Computed values

## amorphous 2:3:1 indium-gallium-zinc oxide, O atom (bonded to 2 In and 1 Ga; 2.69 Å from the defect) at an O vacancy holding one H (charge +1; as H on metal; the missing O was bonded to 2 In and 2 Ga; nearest metals Ga at 1.9 Å, Ga at 2.4 Å, In at 2.4 Å, In at 2.8 Å and In at 3.4 Å)
LAK on r2SCAN geometries results
remark: such values missed their lab check; a learned potential made the glass
C_Q(¹⁷O): 5.28 MHz

## amorphous In-Ga-Zn oxide (In:Ga:Zn = 1:2:1), O atom (bonded to 1 In and 2 Ga; to 3 Ga without the defect; 3.32 Å from the defect) at an O vacancy (charge 0; the missing O was bonded to 1 In and 2 Ga; nearest metals Ga at 1.4 Å, Ga at 1.5 Å, In at 3.3 Å, In at 3.4 Å and Ga at 3.5 Å)
LAK on r2SCAN geometries results
remark: such values missed their lab check; a learned potential made the glass; includes a lasting rearrangement of the glass
C_Q(¹⁷O): 3.24 MHz

## amorphous InGaO_x (In/Ga = 1/5), O atom (bonded to 3 Ga; 3.77 Å from the defect) at an O vacancy holding two H (charge +2; as one H on metal and a hydroxyl; the missing O was bonded to 3 Ga; nearest metals Ga at 1.9 Å, Ga at 1.9 Å, Ga at 3.1 Å, Ga at 3.8 Å and Ga at 3.9 Å)
HSE06 on r2SCAN geometries results
remark: such values missed their lab check; a learned potential made the glass
C_Q(¹⁷O): 4.47 MHz

## amorphous In-Ga oxide (In:Ga = 2:1), O atom (bonded to 3 In and 1 Ga at 1.93 to 2.27 Å), defect-free, quenched sample 8
r²SCAN results
remark: such values missed their lab check; a learned potential made the glass
C_Q(¹⁷O): -2.35 MHz
electric field gradient asymmetry parameter: 0.50

## amorphous GaZnO_x (Ga/Zn = 2/1), O atom (bonded to 2 Ga and 1 Zn; 2.98 Å from the defect) at an O vacancy holding one H (charge +1; as H on metal; the missing O was bonded to 3 Ga; nearest metals Ga at 1.6 Å, Ga at 2.2 Å, Ga at 2.7 Å, Zn at 3.2 Å and Ga at 3.5 Å)
HSE06 on r2SCAN geometries results
remark: such values missed their lab check; a learned potential made the glass
C_Q(¹⁷O): 5.40 MHz

## amorphous In-Ga-Zn oxide (In:Ga:Zn = 1:4:1), O atom (bonded to 3 Ga at 1.81 to 2.05 Å), defect-free, quenched sample 6
r²SCAN results
remark: such values missed their lab check; a learned potential made the glass
C_Q(¹⁷O): 5.57 MHz
electric field gradient asymmetry parameter: 0.34

## amorphous InZnO_x (In/Zn = 1/5), O atom (bonded to 2 In and 1 Zn; 3.15 Å from the defect) at an O vacancy (charge +2; the missing O was bonded to 2 In and 2 Zn; nearest metals In at 2.4 Å, In at 2.5 Å, Zn at 2.6 Å, Zn at 2.6 Å and Zn at 3.4 Å)
LAK on r2SCAN geometries results
remark: such values missed their lab check; a learned potential made the glass
C_Q(¹⁷O): 4.88 MHz

## amorphous In-Ga oxide (In:Ga = 1:2), O atom (bonded to 3 Ga at 1.83 to 1.93 Å), defect-free, quenched sample 3
HSE06 on r2SCAN geometries results
remark: such values missed their lab check; a learned potential made the glass
C_Q(¹⁷O): 6.61 MHz

## amorphous InGaO_x (In/Ga = 1/1), O atom (bonded to 2 In and 1 Ga at 1.84 to 2.14 Å), pristine structure from quench run 7
r²SCAN results
remark: such values missed their lab check; a learned potential made the glass
C_Q(¹⁷O): 5.29 MHz
electric field gradient asymmetry parameter: 0.71

## amorphous GaZnO_x (Ga/Zn = 1/5), O atom (bonded to 2 Ga and 1 Zn; 3.05 Å from the defect) at interstitial H (charge +1; as a hydroxyl; nearest metals Zn at 2.4 Å, Ga at 2.5 Å, Zn at 2.6 Å, Ga at 2.6 Å and Zn at 2.8 Å)
HSE06 on r2SCAN geometries results
remark: such values missed their lab check; a learned potential made the glass
C_Q(¹⁷O): 5.21 MHz

## amorphous InZnO_x (In/Zn = 5/1), O atom (bonded to 2 In and 1 Zn at 2.00 to 2.10 Å), pristine structure from quench run 4
r²SCAN results
remark: such values missed their lab check; a learned potential made the glass
C_Q(¹⁷O): 3.33 MHz
electric field gradient asymmetry parameter: 0.38

## Ga$_2$O$_3$ in the amorphous phase, O atom (bonded to 3 Ga; 3.57 Å from the defect) at interstitial H (charge +1; as a hydroxyl; nearest metals Ga at 2.3 Å, Ga at 2.4 Å, Ga at 2.7 Å, Ga at 2.7 Å and Ga at 3.0 Å)
r²SCAN results
remark: such values missed their lab check; a learned potential made the glass
C_Q(¹⁷O): 5.17 MHz
electric field gradient asymmetry parameter: 0.18